{"compound": "CsCu₂I₃", "space_group": "Cmcm", "system": "based on the r²SCAN-rVV10 crystal structure", "method": "G0W0 from PBE", "calculated band gap [eV]": 3.64}
{"compound": "BaLaAuTeS2", "space_group": "Cmcm", "method": "r2SCAN+rVV10", "field gradient Vzz (La) [×10²¹ V/m²]": -5.83}
{"compound": "Zr₂Pt₃Au₃", "space_group": "R32", "method": "DFT (r2SCAN)", "field gradient Vzz (Pt) [×10²¹ V/m²]": -23.3, "field gradient's asymmetry (Pt)": 0.37}
{"compound": "SrPO3F", "space_group": "P21/c", "system": "at 600 K", "method": "DFT (r2SCAN)", "lattice thermal conductivity (a) [W/(m K)]": 1.3, "lattice thermal conductivity (c) [W/(m K)]": 1.3}
{"compound": "AsSeI", "space_group": "P2₁/c", "method": "HSE06+SOC", "undoped carriers of each sign (900 K) [per cm³]": 1.2e+15}
{"compound": "Y₂PtAl₃", "space_group": "R3̄m", "method": "DFT (r2SCAN)", "field gradient Vzz (Pt) [×10²¹ V/m²]": 6.60, "field gradient's asymmetry (Pt)": 0.00}
{"compound": "melt-quenched amorphous Te₀.₈In₀.₂", "method": "DFT (r2SCAN)", "static dielectric constant": 30.455}
{"compound": "La₂Ir₂Ga₃", "space_group": "C2/m", "method": "DFT (r2SCAN)", "field gradient Vzz (Ir) [×10²¹ V/m²]": 22.6, "field gradient's asymmetry (Ir)": 0.30}
{"compound": "CaAg2F6", "space_group": "P-1", "method": "r2SCAN+rVV10", "distance to the next valence band of its spin [eV]": 0.03}
{"compound": "LaZnSn", "space_group": "P6₃/mmc", "system": "neutral Sn vacancy, Sn-rich", "method": "DFT (r2SCAN)", "unrelaxed formation energy [eV]": 3.35}
{"compound": "AlGaN (18.75% Al)/InAlN (31.25% In) interface, strained to GaN (0001)", "method": "HSE06+SOC", "remark": "this method failed a lab check: barrier for holes", "hole barrier from the first layer into the second [eV]": 0.040}
{"compound": "Ca2SiB2O7", "space_group": "P-421m", "system": "Ge on B's site, in the growth that favours it most", "method": "r2SCAN with HSE06 band edges", "formation energy with Fermi level in mid gap [eV]": 1.79}
{"compound": "CoAuTe₄", "space_group": "P2/m", "system": "197Au Mössbauer parameters", "method": "r2SCAN+rVV10", "quadrupole splitting (Au) [mm/s]": 2.67, "field gradient Vzz (Au) [×10²¹ V/m²]": 24.7, "field gradient's asymmetry (Au)": 0.32}
{"compound": "CoIr", "space_group": "R3̄m", "method": "r2SCAN+SOC", "orbital moments (spins along c, Ir) [μB]": 0.015, "orbital moments (spins along a, Co) [μB]": 0.074, "orbital moments (spins along a, Ir) [μB]": 0.066}
{"compound": "Y₃Al₅O₁₂ garnet", "system": "Mo-for-Al substitution, 16a site (0, 0, 0), most favorable growth conditions for the defect", "method": "r2SCAN with HSE06 band edges", "remark": "further charges may be stable", "formation energy with Fermi level at valence band top (charge 0) [eV]": 1.09}
{"compound": "LiPuNS", "space_group": "R-3m", "method": "DFT (r2SCAN)", "field gradient Vzz (Li) [×10²¹ V/m²]": 0.064, "field gradient's asymmetry (Li)": 0.04, "quadrupole coupling size (Li) [MHz]": 0.062, "highest NQR line (Li) [MHz]": 0.031, "field gradient Vzz (N) [×10²¹ V/m²]": -0.62, "field gradient's asymmetry (N)": 0.33}
{"compound": "CoTi₂S₄", "space_group": "C2/m", "system": "neutral Ti vacancy, Ti-rich", "method": "DFT (r2SCAN)", "unrelaxed formation energy [eV]": 4.44}
{"compound": "Ca₂MgIr₂", "space_group": "C2/c", "method": "DFT (r2SCAN)", "field gradient Vzz (Ir) [×10²¹ V/m²]": -17.0, "field gradient's asymmetry (Ir)": 0.74, "quadrupole coupling size (Ir) [MHz]": 336, "highest NQR line (Ir) [MHz]": 183}
{"compound": "ZrNiIrAl", "space_group": "F4̄3m", "system": "193Ir Mössbauer parameters", "method": "DFT (r2SCAN)", "quadrupole splitting (Ir) [mm/s]": 0.16, "field gradient Vzz (Ir) [×10²¹ V/m²]": 1.02, "field gradient's asymmetry (Ir)": 0.00}
{"compound": "1L-In2Se3-tet/1L-PbBi₂Te₄", "method": "r2SCAN+rVV10 with HSE06 band edges", "electron barrier from the lower sheet into the upper [eV]": 1.081}
{"compound": "NbV₂Au₂", "space_group": "I4/mmm", "method": "DFT (r2SCAN)", "field gradient Vzz (Au) [×10²¹ V/m²]": -10.6, "field gradient's asymmetry (Au)": 0.07, "quadrupole coupling size (Au) [MHz]": 140, "highest NQR line (Au) [MHz]": 69.9}
{"compound": "Ti₂Pt₂Au", "space_group": "P4/mbm", "method": "DFT (r2SCAN)", "field gradient Vzz (Au) [×10²¹ V/m²]": 18.4, "field gradient's asymmetry (Au)": 0.00, "quadrupole coupling size (Au) [MHz]": 244, "highest NQR line (Au) [MHz]": 122}
{"compound": "In0.4375Al0.5625P/AlAs on In0.4375Al0.5625P(001)", "method": "HSE06+SOC", "electron barrier from the first layer into the second [eV]": -0.030, "calculated first layer's gap [eV]": 2.239}
{"compound": "ordered CuIn₀.₅Al₀.₅SeS", "space_group": "P1", "method": "DFT (r2SCAN)", "rms displacement at 298 K (Al, a) [Å]": 0.097, "rms displacement at 298 K (Al, b) [Å]": 0.097, "rms displacement at 298 K (Al, c) [Å]": 0.095, "rms displacement at 298 K (Se, a) [Å]": 0.096, "rms displacement at 298 K (Se, b) [Å]": 0.096, "rms displacement at 298 K (Se, c) [Å]": 0.099}